DFT results

Q: What does r2SCAN ΔSCF on r2SCAN+rVV10 geometries give for a surface N atom (bonded to 5 Ti, and to Al of the adsorbate; 0.2 Å above the adsorbate-free surface's top heavy atom; one of 2 alike) beside the adsorbed product of the step AlMe2(OiPr) → AlMe(OiPr)* + Me* on bare TiN(100) (coverage 0.86 per nm²) (remark: its lab check passed, but had no case like this; the program warned about the relaxation's electronic state; the product may have lower forms)?
A: The core-level N 1s binding energy (from the Fermi level, calibrated to one measured line) is 396.97 eV, the core-level N 1s binding-energy shift (relative to the substrate's own line) is -0.24 eV, the initial-state part of the N 1s shift (relative to the substrate's own line) is -0.25 eV and the final-state (screening) part of the N 1s shift (relative to the substrate's own line) is 0.01 eV.

Task: estimate the r2SCAN ΔSCF on r2SCAN+rVV10 geometries result for an N atom (bonded to 2 C and Al; accepting an H bond from O) of intact adsorbed Al(NMe2)3 on non-crystalline HfO2 carrying 6.7 OH per nm² of surface (at a coverage of 0.84/nm²) (remark: its lab check passed, but had no case like this; one small patch, and a learned potential made the glass; at best metastable, as a reacted form is lower).
Answer: core-level N 1s binding energy (from the vacuum level of the adsorbate-free surface, calibrated to one measured line) 402.85 eV